Calculated properties

1. amorphous mixed oxide of indium, gallium and zinc in the atomic proportions 10:1:1, In atom (bonded to 5 O; 3.31 Å from the defect) at an O vacancy holding one H (charge +1; as H on metal; the missing O was bonded to 3 In and 1 Zn; nearest metals In at 2.1 Å, In at 2.2 Å, Zn at 2.4 Å, In at 2.8 Å and In at 3.4 Å): r2SCAN (remark: such values missed their lab check, which had only other elements; a learned potential made the glass) ¹¹⁵In quadrupole coupling C_Q (eQV_zz/h) 304 MHz, quadrupole asymmetry parameter η 0.11